Calculated properties

DFT (r2SCAN) predicts that MgAgIn (space group P-6m2) has a formation energy per atom of -0.1 eV/atom.
DFT (r2SCAN) predicts that Hf$_{2}$ON$_{2}$ (space group P2$_{1}$/c) has a formation energy per atom of -2.4 eV/atom.
r2SCAN+rVV10 predicts that La$_{2}$SbO (space group P4/nmm) has a formation energy per atom of -2.4 eV/atom.
DFT (r2SCAN) gives BaBi2Al4O12 (space group I4/m) a formation energy per atom of -2.4 eV/atom.
DFT (r2SCAN) predicts that Rb3Cu2PdF9 (space group P-3m1) has a formation energy per atom of -2.3 eV/atom.
DFT (r2SCAN) predicts that LaNiPuS$_{4}$ (space group P2$_{1}$/m) has a formation energy per atom of -1.7 eV/atom.
r2SCAN+U predicts that Mn$_{2}$PuO$_{6}$ (space group Pnnm) has a formation energy per atom of -2.3 eV/atom.
DFT (r2SCAN) predicts that WAl6Ge (space group Pm-3) has a formation energy per atom of -0.1 eV/atom.